alpha-GaN, F_{i}–Zn_{Ga} complex, charge state 0; r²SCAN (remark: such values missed their lab check, which had only other elements); initial-state Ga 2p core-level binding energy shift relative to the pristine crystal for an atom 3.6 Å from the defect center (higher value of 2 inequivalent site types at that distance) -0.05 eV